{"compound": "hydrogen-free a-SiOC containing 9 at.% carbon (Si42C10O64 cell)", "system": "one CH4 molecule, at the bottleneck of one simulation cell, within a ring of 10 Si, 1 C and 9 O, centered 2.34 Å from the nearest atom of the unperturbed glass, shortest contact H···O 2.04 Å", "method": "transition-state theory on r2SCAN+rVV10", "remark": "not checked against measurements; the glass is a bond-switching model; may hold only below about 10^5 Pa; uncertain by an order of magnitude or more; a real film may be far more permeable", "log10 of the permeability in mol/(m s Pa) (that cell's, dilute gas, 25 °C)": -37.3}